First-principles data

According to r²SCAN+rVV10, a rearranged form of fluorinated α-Al2O3(1-102), with terminal F and bridging F, after adsorbing 3.3 HF per nm² (simulation cell with a 1.22 nm² cross-section parallel to the surface) (remark: a rebuilt layer, which a real surface needn't reach; from a provisional projection) has a mean ICOHP of the intact back bonds to F, O before the modification (surface Al bonded to 1 F of the added atoms) of -5.75 eV and a mean ICOHP of the intact back bonds to F, O after the modification (surface Al bonded to 1 F of the added atoms) of -5.00 eV.